Computed values

We ran DFT-r2SCAN on La2Pd2Pb (P4/mbm) and found that its theoretical electronic band gap is 0.00 eV.
When Al(CN2)F (Pmmm) is calculated with DFT-HSE06 (remark: without LO-TO splitting), the maximum zone-center phonon frequency (no LO-TO splitting) is 2216 cm⁻¹.
When Hg2AlF5·2H2O (I4cm) is calculated with DFT-HSE06, the theoretical electronic band gap is 4.09 eV.
We ran r2SCAN+rVV10 on Bi3SI3 (P21/m) and found that its DOS effective mass of electrons m_de is 0.36 m_e, its effective electron mass m_n* in the direction of lowest mass is 0.14 m_e, its electron effective mass in the heaviest direction is 0.98 m_e, its splitting between the lowest and next conduction bands at the conduction band minimum is 0.62 eV, its density of states effective mass of holes m_dh is 1.01 m_e and its hole effective mass in the lightest direction is 0.50 m_e.
When ordered BiSI0.5Cl0.5 (Pmm2) is calculated with HSE06+D3, the V/N is 29.9 Å3/atom.
We ran DFT-r2SCAN on PaO2(IO3) (Pmn21) and found that its low-frequency dielectric constant is 12.5.
When Th4Be3C5 (Pmm2) is calculated with vdW-DF3-opt2, the theoretical electronic band gap is 0.00 eV.
We ran DFT-HSE06 on Ac(HF2)3 (Pm-3) and found that its V/N is 10.7 Å3/atom.
When potassium hafnium fluoride (P-3) is calculated with DFT-r2SCAN, the ion-clamped dielectric constant is 2.12.
When AgGaGeSe4 (I-4) is calculated with DFT-r2SCAN, the V/N is 25.5 Å3/atom.
When titanium triselenide (Cmcm) (temperature: 600, doping: 21) is calculated with a constant relaxation time in r2SCAN with spin-orbit coupling, the Seebeck coefficient at 600 K and an electron concentration of 10²¹ cm⁻³ in the constant relaxation time approximation is -132 μV K⁻¹ and the thermoelectric power for 10²¹ holes/cm³ at 600 K assuming a constant relaxation time is 81 μV K⁻¹.
When epsilon-hafnium(II) hydride is calculated with rev-vdW-DF2, the net magnetic moment μ is 0.00 μB/atom.
We ran DFT-r2SCAN on RbUO3Cl (C2/m) and found that its enthalpy of formation is -2.91 eV/atom.
When Li3PdTl2 (P4/mmm) is calculated with DFT-PBEsol, the bulk resistivity at room temperature is 11.8 uOhm cm.
When YCuAsI (P-3m1) is calculated with DFT-HSE06, the theoretical E_g (direct) is 2.18 eV, the D_calc is 5.35 g/cm^3 and the energy above the lowest-energy combination of other phases is -6 meV/atom.
We ran G0W0 from r2SCAN (with r2SCAN's spin-orbit coupling added) on CsTl7(TeO3)4 (Pc) and found that its theoretical lowest direct G₀W₀ quasiparticle gap including SOC is 3.40 eV and its theoretical direct QP gap minus fundamental QP gap (G_0W_0, SOC included) is 0.00 eV.
We ran DFT-PBEsol on Zr2TiMoSb2 (P-4m2) and found that its net magnetic moment μ is 0.00 μB/atom.
We ran r2SCAN with spin-orbit coupling on Tl2Sn2Te3 (R-3m) and found that its E_inv (r2SCAN, negative for inverted bands) is 0.06 eV.
We ran r2SCAN+rVV10 on BaAgTeBr (P4/nmm) and found that its net magnetic moment μ is 0.00 μB/atom.
We ran DFT-r2SCAN on Ca2Pd2In (C2/c) and found that its D_calc is 5.91 g/cm^3, its energy above the lowest-energy combination of other phases is -34 meV/atom, its cohesive energy is 3.72 eV/atom and its density of states at the Fermi level is 0.28 per eV per atom.
We ran r2SCAN+D4 on antimony sulfide bromide (Pmmn) and found that its smallest energy separation to the next band among states near the valence band maximum is 0.20 eV, its hole effective mass in the lightest direction is 0.07 m_e, its effective hole mass m_h* along the direction of largest mass is 2.56 m_e, its vertical energy spacing from the valence band edge to the next band below is 0.42 eV and its average in-plane m_h* is 0.13 m_e.
When NaCu4S4 (P-3m1) is calculated with DFT-r2SCAN, the D_calc is 4.45 g/cm^3, the energy above the lowest-energy combination of other phases is 9 meV/atom and the density of states at the Fermi level is 0.25 per eV per atom.
We ran PBEsol, harmonic on AgBiSeCl2 (Cmcm) and found that its minimum PBEsol ω_opt at Γ (< 0 if imaginary) is -15 cm⁻¹, its ω_max(Γ) (PBEsol, no NAC) is 254 cm⁻¹, its min ω_ph(q) over cell-doubling q (PBEsol, < 0 if imaginary) is -18 cm⁻¹, its GGA-PBEsol frequency of the leading phonon instability (negative, 0 if absent) is -18 cm⁻¹ and its maximum phonon frequency (PBEsol) is 254 cm⁻¹.
When ScSn3 (Cmcm) (wavelength: 633, thickness: 10) is calculated with DFT-PBEsol, the CIE 1976 colour parameter b* is 2, the C*_ab is 3, the fraction of incident solar radiation absorbed by a flat surface is 30 %, the light transmittance τ_v of a layer of thickness 10 nm under daylight illumination is 17 %, the width of the spectral range with hyperbolic behavior is 0.00 eV and the polarization-dependent reflectance difference (633 nm) is 7 points.
When NaB2P2 (Pmm2) is calculated with DFT-r2SCAN, the redness minus yellowness (a* − b*) is 37.
When InAlS3 (Cc) is calculated with HSE06+D3, the theoretical E_g (direct) is 3.19 eV, the D_calc is 3.47 g/cm^3 and the energy above the lowest-energy combination of other phases is 67 meV/atom.
We ran DFT-r2SCAN on Cs4MgBr6 (I4/mcm) and found that its D_calc is 3.49 g/cm^3, its energy above the lowest-energy combination of other phases is 29 meV/atom and its cohesive energy is 3.07 eV/atom.
When Li4Ca3Si2N6 (C2/m) is calculated with r2SCAN, averaged at 300 K, the avg. m_h* is 0.94 m_e.
When Hg3SiF6 (C2/m) is calculated with rev-vdW-DF2, the net magnetic moment μ is 0.00 μB/atom.
We ran DFT-r2SCAN on K3BeF5 (I4/mcm) and found that its ion-clamped dielectric constant is 1.97.
When Gd2CuCoO6 (R-3) is calculated with derived from r2SCAN+U and from harmonic phonons (PBEsol), the PBEsol harmonic phonon heat capacity per unit volume at 298 K is 3.13 MJ/(m³·K).
When TlNbS2 (P63/mmc) is calculated with DFT-r2SCAN, the V/N is 20.8 Å3/atom.